Simulation summary

BaSrTl4S4 (barium strontium thallium sulfide) [P2/m] by r²SCAN+rVV10+SOC → formation enthalpy -1.2 eV per atom